Computed values

Calculations on the band of the Si-O stretch of O bonded to Hf and Si (one mode per cell) at the reacting site after the step Hf-O-H* + InMe3 → Hf-O-InMe2* + CH4 (earlier: HfCl4 binds at O-H and loses Cl as HCl, then H2O replaces the grafted group's Cl with OH, releasing HCl (three times)) on α-cristobalite SiO2(101) with 4.9 single silanols per nm² (1.6 nm² cell) with r²SCAN+rVV10 (remark: such values missed their lab check in r2SCAN+rVV10; the product may have lower forms) yield a harmonic frequency of 1042 cm^-1 and a harmonic wavenumber ν̃ of the deuterated analogue (D instead of H) of 1037 cm^-1.